At the RPA@r²SCAN level, Li$_2$HfZr$_3$N$_6$ (Cm) shows an energy of mixing from LiHf2N3 and LiZr2N3 in the P-3m1 structure of 6.664 meV/atom.